## diamond cubic silicon in Fd-3m, substitutional platinum atom neighboring a substitutional carbon atom, charge -1, spin 1/2, about Cs symmetry, nucleus: Si with 4 Si at 2.35 to 2.37 Å, 6.02 Å from the atom with the most spin, mean of 2 alike
HSE06 results
spin density integrated over the atom's Voronoi cell: 0.029 electrons
PAW-sphere s spin population of the atom: 0.004 electrons
spin-up minus spin-down p occupation in the atom's PAW sphere: 0.011 electrons
atomic d spin population ρd (PAW sphere): 0.001 electrons

## gas-phase dissociative ionization e⁻ + MoO2Cl(OtBu) → MoO2Cl + OtBu⁺ (rearranged) + 2 e⁻
B2GP-PLYP-D3(BJ)//ωB97X-D3(BJ) results
remark: not checked against measurements
thermodynamic energy threshold E_thr at 0 K: 10.43 eV